Simulation summary

r2SCAN with HSE06 band edges gives a Cl-for-O substitution (ClO) in Hg6Si2O7 (C2/m, #12) (site 8j at 0.19 0.18 0.26) an ε(+/−) − Ev of 1.79 eV and an Ec − ε(+/−) of 0.57 eV.

DFT-r2SCAN gives tetragonal Fe2B (I4/mcm) a total magnetic moment per atom of 1.55 μB per atom. In experiments on it, the saturation moment per atom is 1.27 μB (extrapolated to 0 K).

DFT-HSE06 predicts that the vacancy-Si pair (VGe–SiGe) in tetragonal GeO2 (remark: Si_Ge–v_Ge(-4) may not be converged; Si_Ge–v_Ge can rearrange into a lower defect; v_Ge(-4) may not be converged; v_Ge can rearrange into a lower defect) has a binding energy for EF at the CBM (positive if bound) of 0.22 eV.

DFT-r2SCAN predicts that the (100) surface of CoNi5 (P4/mmm) (ending in half a plane of CoNi2 over 3 Ni) has a shift of the outer Co atoms toward the vacuum, relative to the slab midplane of -0.17 Å and a shift of the outer Ni atoms toward the vacuum, relative to the slab midplane of -0.14 Å.

DFT-r2SCAN gives the (211) facet of B3 BeSe (a half layer of BeSe termination above BeSe, from the bulk band edges) an electron affinity (EA) of 2.76 eV.

r2SCAN+rVV10 predicts that Bi2Se2S (Pnma) has an atomic volume of 27.0 Å³/atom.

r2SCAN+U predicts that a random alloy of Sr2V0.125Sn0.875O4 (I4/mmm) has an atomic volume of 14.7 Å³/atom.

DFT-HSE06 gives the (102) facet of B2S3 (P2_1/c, #14) (B2S3 termination above B2S3, from the bulk band edges) an electron affinity (EA) of 3.97 eV.

r2SCAN with HSE06 band edges gives La on Sr's site in SrBi2Nb2O9 (Cmc21) (remark: further charges may be stable) a number of unpaired electrons in the +1 charge state of 0.00 and a number of unpaired electrons in the 0 charge state of 1.

PBE0 gives N on O's site next to Sr on Hf's site in monoclinic HfO2 (P21/c) (remark: the host may rearrange around N_O–Sr_Hf(+4); N_O–Sr_Hf(+4) may not be converged; the host may rearrange around Sr_Hf(0)) a binding energy for N(O)[4+] + Sr(Hf)[0] ⇌ (N(O)-Sr(Hf))[4+] (positive if bound) of 1.89 eV.

DFT-r2SCAN predicts that a neutral Ge vacancy in Ag2CdGeS4 (Pmn21) (Ge-rich) has a ΔM_net of 0.0 Bohr magnetons.

DFT-r2SCAN gives a randomly mixed alloy of RhIn1−xMnx (x = 0.5) (Pm-3m, #221) an atomic volume of 15.3 Å³/atom.

DFT-r2SCAN gives the Si-N pair (SiGa–NO) in β-Ga2O3 a metastable ε(4+/3+) − Ev of -0.01 eV.

r2SCAN+rVV10 predicts that the (10-2) facet of C9H4MnN2O4 (P2_1/c, #14) (OH termination above H) has an E_cleav of 29.6 meV/Å² and an isotropic surface stress f (tensile positive) of 0.2 N/m.

DFT-HSE06 gives a randomly mixed alloy of (BixIn1−x)2Se3 (x = 0.861) (R-3m, #166) a computed band gap bowing parameter of -1.70 eV.

r2SCAN with HSE06 band edges gives a missing Cu atom (VCu) in InCuSiS4 (I-4, #82) (remark: further charges may be stable) an ε(0/−) − Ev of 0.43 eV and an Ec − ε(0/−) of 2.29 eV.